{"compound": "monoclinic zirconia", "space_group": "P21/c", "system": "vacancy–Cl defect pair (Vac_O–Cl_O), charge 0, spin 1/2, on the O site with 3 Zr at a mean 2.09 Å and the O site with 3 Zr at a mean 2.09 Å, about C1 symmetry, nucleus: O with 4 Zr at 2.11 to 2.29 Å, 2.11 Å from the atom with the most spin", "method": "PBEsol on HSE06 geometries", "¹⁷O Fermi contact term [MHz]": 1.71, "axial component of the ¹⁷O hyperfine tensor, (A∥ − A_iso)/2 [MHz]": -6.07, "¹⁷O NQCC [MHz]": -0.33, "atomic spin population (Voronoi partitioning) [electrons]": 0.069}
{"compound": "HfO2", "space_group": "Pca21", "system": "In on Hf's site, charge +1, spin 1, about C1 symmetry, nucleus: O with 3 Hf at 2.04 to 2.25 Å, 2.42 Å from the atom with the most spin", "method": "PBEsol on HSE06 geometries", "remark": "a lower, rearranged state exists; the electron may be partly the host's own", "¹⁷O Fermi contact term [MHz]": -9.24, "axial component of the ¹⁷O hyperfine tensor, (A∥ − A_iso)/2 [MHz]": -17.8, "¹⁷O NQCC [MHz]": -3.46, "atomic spin population (Voronoi partitioning) [electrons]": 0.237}
{"compound": "sapphire (alumina)", "system": "Li at the Al position, charge -1, spin 1/2, about C1 symmetry, nucleus: O with 3 Al at 1.87 to 2.01 Å, with the most spin", "method": "PBEsol on HSE06 geometries", "¹⁷O Fermi contact term [MHz]": -24.8, "axial component of the ¹⁷O hyperfine tensor, (A∥ − A_iso)/2 [MHz]": -83.2, "¹⁷O NQCC [MHz]": -7.77, "atomic spin population (Voronoi partitioning) [electrons]": 0.536}
{"compound": "ordered Hf0.5Zr0.5O2", "space_group": "Pc", "system": "W–Al defect pair (W_Hf–Al_Hf), polar orthorhombic phase, Hf and Zr in alternate (001) planes, charge -2, spin 3/2, about C1 symmetry, nucleus: O with 2 Zr at 2.01 to 2.14 Å and 1 W at 2.07 Å, 2.07 Å from the atom with the most spin", "method": "r²SCAN on HSE06 geometries", "remark": "in a test radical the isotropic part was over 25% off the all-electron value", "¹⁷O Fermi contact term [MHz]": -5.99, "axial component of the ¹⁷O hyperfine tensor, (A∥ − A_iso)/2 [MHz]": 1.78}